## Rh thermal ALD on Rh(111) with Rh(Me-amd)(CO)2 as precursor, O2 as first co-reactant and NH3 as second co-reactant, doses: 10 Pa for 2 s then 100 Pa for 10 s then 100 Pa for 10 s, with 5 s purges, Me-amd: N,N'-dimethylacetamidinate
a mean-field microkinetic model on r2SCAN+rVV10//rev-vdW-DF2 (worse than guessing on published processes) results
remark: this model missed its lab check; the model has no sink for the precursor's carbon, so any that stays limits growth; the slab's lower magnetic state isn't used; unlimited, CVD-like growth from an endless supply of gas, with solid C favoured
net Rh gain per ALD cycle at a substrate temperature of 400 °C: 13 atoms/nm²